DFT results

r2SCAN+rVV10 with HSE06 band edges run on Fd-3m LaRh2(110) on F-43m InAs(110) (remark: this method failed a lab check: a barrier's change between two metals on one substrate) finished: electron barrier = -0.29 eV, hole barrier = 0.58 eV
r2SCAN with HSE06 band edges run on WNi4/diamond(100) interface (remark: this method failed its lab check) finished: electron barrier = 4.38 eV, hole barrier = 0.91 eV
r2SCAN+rVV10 with HSE06 band edges run on cubic ZrB12(111) deposited on rhombohedral Sr3P2O8(0001) (remark: this method failed a lab check: a barrier's change between two metals on one substrate) finished: electron barrier = 3.65 eV, hole barrier = 3.89 eV
r2SCAN with HSE06 band edges run on PdZn/Ge(110) interface (remark: this method failed its lab check) finished: electron barrier = 0.53 eV, hole barrier = 0.12 eV
r2SCAN with HSE06 band edges run on Zn/AlP(110) interface (remark: this method failed a lab check: a barrier's change between two contacts on one III–V crystal; this method failed a lab check: a barrier's change between two nitrides or other such compounds on Si or Ge) finished: electron barrier = 0.86 eV, hole barrier = 1.40 eV
r2SCAN+rVV10 with HSE06 band edges run on orthorhombic Pd3S(001) deposited on chalcopyrite CaGeN2(100) (remark: this method failed a lab check: a barrier's change between two metals on one substrate) finished: electron barrier = 2.93 eV, hole barrier = 1.08 eV
r2SCAN with HSE06 band edges run on ErSi/AlGaSb2(001) interface (remark: this method failed a lab check: a barrier's change between two contacts on one III–V crystal; this method failed a lab check: a barrier's change between two nitrides or other such compounds on Si or Ge; 4f levels left out) finished: electron barrier = 0.35 eV, hole barrier = 0.50 eV
r2SCAN with hybrid band edges run on a-Ti0.7Zr0.3O2 on a 4H-SiC substrate (remark: a learned potential made the glass; this method failed a lab check: barrier for electrons) finished: electron barrier = -0.477 eV
r2SCAN with HSE06 band edges run on VPt/Si(111) interface (remark: this method failed its lab check) finished: electron barrier = 0.51 eV, hole barrier = 0.61 eV
r2SCAN+rVV10 with HSE06 band edges run on Pm-3m ScAl3(100) on P4/nmm PrSF(001) (remark: this method failed a lab check: a barrier's change between two metals on one substrate; 4f levels left out) finished: electron barrier = -0.02 eV, hole barrier = 2.10 eV
r²SCAN run on type-B CoSi2 contact on Si(111), CoSi2(111)∥Si(111), with Sn dopant atoms on interfacial Si sites, at a coverage of 1.95 × 10¹⁴ atoms cm⁻² (remark: an idealized interface; this method failed its lab check) finished: electron barrier = 0.43 eV, hole barrier = 0.35 eV
r2SCAN+rVV10 with HSE06 band edges run on rutile-type IrO2(101) deposited on triclinic HfZrO4(110) [baddeleyite (110)] (remark: this method failed a lab check: a barrier's change between two metals on one substrate) finished: electron barrier = 2.72 eV, hole barrier = 2.64 eV
r2SCAN with HSE06 band edges run on Ru2Si on Si(111), with segregated C (remark: this method failed its lab check) finished: electron barrier = 0.72 eV, hole barrier = 0.40 eV
r2SCAN+rVV10 with HSE06 band edges run on P21/m Pt6Si5(001) on P-3m1 La2O2Se(0001) (remark: this method failed a lab check: a barrier's change between two metals on one substrate) finished: electron barrier = 0.74 eV, hole barrier = 2.52 eV
r2SCAN+rVV10 with HSE06 band edges run on Fddd TiSi2(010) on Fddd Ag2SO4(111) (remark: this method failed a lab check: a barrier's change between two metals on one substrate) finished: electron barrier = 0.56 eV, hole barrier = 2.60 eV
r2SCAN+rVV10 with HSE06 band edges run on Pm-3m ScAl3(100) on I4/mcm KN3(112) (remark: this method failed a lab check: a barrier's change between two metals on one substrate) finished: electron barrier = 1.51 eV, hole barrier = 4.01 eV
r2SCAN+rVV10 with HSE06 band edges run on Im-3m Nb(110) on I-42d ZnGeAs2(110) (remark: this method failed a lab check: a barrier's change between two metals on one substrate) finished: electron barrier = 0.53 eV, hole barrier = 0.49 eV
r2SCAN+rVV10 with HSE06 band edges run on cubic HoTl(100) deposited on tetragonal Sr3SiO5(101) (remark: this method failed a lab check: a barrier's change between two metals on one substrate; 4f levels left out) finished: electron barrier = 1.42 eV, hole barrier = 4.19 eV
r2SCAN with HSE06 band edges run on Ti3Pt/ZnO(10-10) interface (remark: this method failed its lab check) finished: electron barrier = 0.03 eV, hole barrier = 2.47 eV
r2SCAN with HSE06 band edges run on ErSb/diamond(100) interface (remark: this method failed its lab check; 4f levels left out) finished: electron barrier = 4.38 eV, hole barrier = 0.91 eV
r2SCAN+rVV10 with HSE06 band edges run on hexagonal TaB2(10-12) deposited on tetragonal SrTiN2(001) (remark: this method failed a lab check: a barrier's change between two metals on one substrate) finished: electron barrier = 0.12 eV, hole barrier = 1.80 eV
r2SCAN+rVV10 with HSE06 band edges run on D019 Ti3Al(0001) deposited on trigonal ZrSe2(0001) (remark: this method failed a lab check: a barrier's change between two metals on one substrate) finished: electron barrier = 0.12 eV, hole barrier = 0.72 eV
r2SCAN+rVV10 with HSE06 band edges run on monoclinic TiO(20-1) deposited on rhombohedral CuRhO2(01-12) (remark: this method failed a lab check: a barrier's change between two metals on one substrate) finished: electron barrier = 1.20 eV, hole barrier = 1.09 eV
r2SCAN with HSE06 band edges run on CrP2/4H-SiC(0001) interface (remark: this method failed its lab check) finished: electron barrier = 0.66 eV, hole barrier = 2.48 eV
r2SCAN+rVV10 with HSE06 band edges run on BeO(10−10) covered by Sb(0001) finished: electron barrier = 5.14 eV
r2SCAN+rVV10 with HSE06 band edges run on bct In(101) deposited on tetragonal InGaAs2(112) [zincblende (110)] (remark: this method failed a lab check: a barrier's change between two metals on one substrate) finished: electron barrier = 0.19 eV, hole barrier = 0.37 eV
r2SCAN+rVV10 with HSE06 band edges run on monoclinic TiO(20-1) deposited on orthorhombic perovskite BaTiO3(100) (remark: this method failed a lab check: a barrier's change between two metals on one substrate) finished: electron barrier = 0.35 eV, hole barrier = 3.16 eV
r2SCAN with HSE06 band edges run on ScNi5/c-BN(001) interface (remark: this method failed its lab check) finished: electron barrier = 3.13 eV, hole barrier = 2.65 eV
r2SCAN+rVV10 with HSE06 band edges run on polar orthorhombic hafnia-structured ZrO2(210) covered by Hf(0001) finished: electron barrier = 1.06 eV
r2SCAN+rVV10 with HSE06 band edges run on tetragonal MnIr(101) deposited on rhombohedral MgCN2(01-12) (remark: this method failed a lab check: a barrier's change between two metals on one substrate) finished: electron barrier = 2.51 eV, hole barrier = 2.52 eV
r2SCAN with HSE06 band edges run on NiSi/β-Ga2O3(100) interface (remark: this method failed its lab check) finished: electron barrier = 0.11 eV, hole barrier = 4.07 eV
r2SCAN with HSE06 band edges run on La/ZnO(10-10) interface (remark: this method failed its lab check) finished: electron barrier = -0.12 eV, hole barrier = 2.62 eV